{"formula": "hexagonal PrPt4B", "sg": "P6/mmm", "xc": "the free ion's multiplets", "theoretical free-ion effective moment per f ion at room temperature [Bohr magnetons]": 3.6}
{"formula": "tetragonal Ho2CuSb4", "sg": "P4_2/nmc", "xc": "the free ion's multiplets", "theoretical free-ion effective moment per f ion at room temperature [Bohr magnetons]": 10.5}
{"formula": "monoclinic Tm4Ni2InGe4", "sg": "C2/m", "xc": "the free ion's multiplets", "theoretical free-ion effective moment per f ion at room temperature [Bohr magnetons]": 7.6}